Simulation summary

According to DD-PBE0 on r²SCAN geometries, yttrium interstitial in hydrogenated SiCN glass, 39 at.% hydrogen (+1 charge state, average over supercells) (remark: not checked against measurements; the glass is a bond-switching model; a lower path may be missing) has a barrier for 10 Å migration out of its deepest site of 3.82 eV.

At the DFT (r2SCAN) level, an additional calcium atom in an a-C:H matrix with 36 atomic percent hydrogen (+1 charge state, average over supercells) (remark: not checked against measurements; the glass is a bond-switching model; charge or spin leaves the guest in some cells) shows a barrier for 10 Å migration out of its deepest site of 1.83 eV.